Computed values

When a neutral lattice vacancy in tetragonal Cu (space group I4/mmm, #139) ((001) biaxial strain ε = -0.8%, 27-atom cell, relative to the pure elements) is calculated with GGA-PBE, the formation energy is 1.07 eV. As measured, Cu (fcc, Fm-3m) has a vacancy formation energy of 1.28 eV.

When the neutral Al vacancy in trigonal YInAlN3 (space group P3m1, #156) (24-atom supercell, elemental reference states) is calculated with r²SCAN (remark: doubtful: it includes the strain energy of another functional's geometry), the formation energy is 7.07 eV.

When a neutral S vacancy (site 2 of 4) in MoW3S8 (space group Imm2) (24-atom cell, from the pure elements) is calculated with vdW-DF-cx (remark: doubtful: it includes the strain energy of another functional's geometry), the formation energy is 3.63 eV.

We ran DFT-LDA on a neutral O interstitial in Ag2O (space group P42/nnm) (under +1.5% of biaxial strain in the (001) plane, 24-atom cell, Ag-rich) and found that its formation energy is 0.70 eV.

When a neutral interstitial H atom in ZrAl3-type Pd3Tl (space group I4/mmm, #139) (32-atom cell, Pd-rich growth conditions) is calculated with r2SCAN+D3(BJ)-ATM (remark: doubtful: it includes the strain energy of another functional's geometry), the formation energy is -0.41 eV.

We ran GGA-PBEsol on the neutral Mg vacancy (next to 12 Cu and 4 Mg) in tetragonal Mg3CdCu8 (space group P-4m2, #115) (24-atom supercell, elemental reference states) and found that its formation energy is 1.79 eV.

When the neutral Si vacancy (site 1 of 3) in orthorhombic Nb3WSi8 (space group Immm, #71) (36-atom supercell, elemental reference states) is calculated with GGA-PBE, the formation energy is 3.01 eV.

When the neutral Th vacancy (18-fold site) in hexagonal Th2Ni17 (space group P63/mmc, #194) (38-atom cell, Th-rich growth conditions) is calculated with r²SCAN, the formation energy is 5.82 eV.

When a neutral H interstitial in Ge (space group P-3m1) (under -2% of biaxial strain in the (0001) plane, 36-atom cell, from the pure elements) is calculated with PET-MAD-S 1.6 (machine-learned potential), the formation energy is 1.22 eV.

When a neutral Ga self-interstitial in trigonal Ga4TeSe2S (space group P3m1, #156) (32-atom supercell, elemental reference states) is calculated with PBE+D3(BJ) (remark: doubtful), the formation energy is 1.24 eV.

When the neutral Zn vacancy in hexagonal MgZn (space group P63/mmc, #194) (36-atom cell, Zn-rich growth conditions) is calculated with RPBE (remark: doubtful: it includes the strain energy of another functional's geometry), the formation energy is 0.32 eV.

When a neutral Lu vacancy in LuYAl2O6 (space group Imm2) (40-atom cell, from the pure elements) is calculated with SevenNet-l3i5 (machine-learned potential), the formation energy is 11.97 eV.

When the neutral P vacancy (site 1 of 2) in rhombohedral Al5P2As3 (space group R3m, #160) (40-atom supercell, elemental reference states) is calculated with r²SCAN, the formation energy is 4.49 eV.

We ran MACE-MPA-0 (machine-learned potential) on neutral Mg on the Si site in chalcopyrite MgSiN2 (space group I-42d, #122) (32-atom supercell, elemental reference states) and found that its formation energy is 5.06 eV.

We ran r2SCAN+D3(BJ) on a neutral Br vacancy in BeBr2 (space group Ibam) (30-atom cell, Be-rich) and found that its formation energy is 2.05 eV.

When a neutral interstitial F atom in alpha-BeSO4 (30-atom supercell, elemental reference states) is calculated with SevenNet-l3i5 (machine-learned potential), the formation energy is 0.68 eV.

We ran r²SCAN on the neutral Ta vacancy in hexagonal TaMoSe4 (space group P-6m2, #187) (24-atom supercell, elemental reference states) (remark: doubtful: it includes the strain energy of another functional's geometry) and found that its formation energy is 3.98 eV.

When the neutral Zr vacancy in cubic Zr4H7O (space group P-43m, #215) (24-atom supercell, elemental reference states) is calculated with PET-OMat-S (machine-learned potential), the formation energy is 2.72 eV.

We ran LAK on the neutral Sn vacancy in tetragonal Cu2ZnSnS4 (space group I-42m, #121) (32-atom supercell, elemental reference states) (remark: doubtful: it includes the strain energy of another functional's geometry) and found that its formation energy is 3.31 eV.

When a neutral N interstitial in rock-salt HfN (space group Fm-3m) (32-atom cell, Hf-rich) is calculated with PET-OMat-S (machine-learned potential), the formation energy is 6.46 eV.

When the neutral Ge vacancy (site 5 of 6) in trigonal SnGe3 (space group P3m1, #156) (32-atom cell, Ge-rich growth conditions) is calculated with vdW-DF-cx (remark: doubtful: it includes the strain energy of another functional's geometry), the formation energy is 1.35 eV.

We ran RPBE on the neutral Si vacancy in rhombohedral HfSiC2 (space group R3m, #160) (28-atom supercell, elemental reference states) (remark: doubtful: it includes the strain energy of another functional's geometry) and found that its formation energy is 6.36 eV.

When the neutral O vacancy in trigonal La2O2Se (space group P-3m1, #164) (30-atom supercell, elemental reference states) is calculated with GGA-PBEsol, the formation energy is 6.36 eV.

We ran GGA-PBEsol on the neutral Se vacancy (next to 3 Cd and 1 Zn) in trigonal Cd3Zn3Se2Te4 (space group P3m1, #156) (36-atom supercell, elemental reference states) and found that its formation energy is 2.83 eV.